Q: What does PBEsol give for BaLaMn2S5 (P4/mmm, tetragonal) (under 4 GPa)?
A: The lattice constant a is 4.577 Å, the lattice constant c is 8.445 Å, the density is 5.129 g/cm³, the mean distance to the nearest neighbour is 2.449 Å, the shortest distance from S to its first shell of neighbours is 2.238 Å and the longest distance from S to its first shell of neighbours is 2.298 Å.

Task: estimate the PBEsol result for F6KSb (Fm-3m, cubic) (+1.5% [001] uniaxial strain) (remark: without LO-TO splitting).
Answer: highest zone-center phonon frequency 640 cm-1

Task: estimate the PBEsol result for Ge3Si3N8 (R3) (+1.5% biaxial strain in the (0001) plane).
Answer: volume 10.7 Å³/atom

Q: What does r2SCAN give for Fe5Ru4Si3 (Imm2, orthorhombic) (at the lattice parameters of Fe5Co4Si3)?
A: The net magnetic moment is 1.07 μB/atom.

Q: What does MS-B86bl give for Sc5Pt4Sn (P4/mmm)?
A: The density of states within about 0.2 eV of the Fermi level is 0.562 states/eV per atom.

Task: estimate the SCAN result for O6Si2Sn (C222, orthorhombic) (at the lattice parameters of Si2GeO6) (remark: doubtful).
Answer: hole mass (harmonic mean over directions) 2.048 m_e

Q: What does PBEsol give for Al2BaO6Sn (P4/mmm, tetragonal) (under 4 GPa)?
A: The volume is 10.4 Å³/atom.

Q: What does PET-OMat-S (machine-learned potential) give for CuIn5Ni4 (P3m1, trigonal)?
A: The elastic constant C11 is 84.62 GPa, the elastic constant C12 is 62.09 GPa, the elastic constant C13 is 81.04 GPa, the elastic constant C33 is 132.4 GPa and the elastic constant C44 is -320.0 GPa.

Task: estimate the HSE06 result for ordered TiP0.5Sb0.5 (P63/mmc, hexagonal) (-2% [11-20] uniaxial strain).
Answer: volume 17.5 Å³/atom

Task: estimate the r2SCAN result for Co7IrTi8 (I4/mmm, tetragonal) (under 8 GPa).
Answer: density of states within about 0.4 eV of the Fermi level 0.648 states/eV per atom, spin polarisation near the Fermi level 65.48 % and largest spin moment on one atom 1.420 μB

Q: What does PET-OMat-S (machine-learned potential) give for AuCoCu4 (Pmmm, orthorhombic) (remark: without LO-TO splitting)?
A: The highest zone-center phonon frequency is 241 cm-1.

Q: What does B3LYP give for pyrochlore-type O7Sc2Si2?
A: The theoretical smallest direct gap is 5.945 eV.

Task: estimate the PBEsol result for Mo2NO5Pb2 (P4/mmm, tetragonal).
Answer: elastic constant C33 343.4 GPa, elastic constant C44 56.19 GPa, Poisson's ratio (Hill average) 0.346, longitudinal speed of sound in a polycrystal 5.723 km/s, transverse speed of sound in a polycrystal 2.778 km/s and elastic Debye temperature 400.3 K

Q: What does v2-sregTM give for GeMnSe4 (P2/m, monoclinic) (spins antiparallel between neighbouring (001) planes)?
A: The density of states within about 0.4 eV of the Fermi level is 0.335 states/eV per atom and the largest spin moment on one atom is 2.806 μB.

Task: estimate the PBE+U result for SrLa2FeO5 (I4/mcm).
Answer: theoretical gap between filled and empty bands at the mesh's k-points, which can be wider than the band gap (0 if under 0.1 eV) 1.99 eV

Q: What does SevenNet-l3i5 (machine-learned potential) give for ordered Sc0.6Ga0.4N (I-4m2, tetragonal)?
A: The bulk modulus is 156 GPa.

Q: What does HSE06 give for CdZn5 (P-62m, hexagonal)?
A: The density of states within about 0.2 eV of the Fermi level is 0.249 states/eV per atom.

Q: What does LDA give for CSe2 (P42/mnm) (remark: doubtful)?
A: The mean electron effective mass is 1.39 m_e.

Q: What does r²SCAN+D3(BJ) give for Se2SnTe2Zr (P-3m1, trigonal) ((0001)-plane biaxial strain: +3%)?
A: The lattice constant a is 4.052 Å, the lattice constant c is 12.82 Å, the density is 5.675 g/cm³, the mean distance to the nearest neighbour is 2.840 Å, the shortest distance from Sn to its first shell of neighbours is 2.931 Å and the longest distance from Sn to its first shell of neighbours is 2.931 Å.

Q: What does PBEsol give for Na3MoO4 (I-42m)?
A: The formation energy is -1.84 eV/atom.

Q: What does HSE06 give for AlO6ScZn3 (R3m, rhombohedral)?
A: The formation energy is -2.42 eV/atom.

Q: What does MS-B86bl give for LiLuNiPb (F-43m, cubic) ((001)-plane biaxial strain: +0.5%) (remark: doubtful: the k-points may have missed a band edge, or a crossing of bands)?
A: The theoretical smallest direct gap is 0.905 eV.

Task: estimate the PBEsol result for ordered AgCd0.5Mg1.5GaS4 (P1, triclinic) (under 8 GPa).
Answer: theoretical smallest direct gap 2.128 eV

Task: estimate the WC result for Cr3Sn2Te8 (C2/m, monoclinic).
Answer: density of states within about 0.4 eV of the Fermi level 0.442 states/eV per atom, spin polarisation near the Fermi level 20.53 % and largest spin moment on one atom 3.162 μB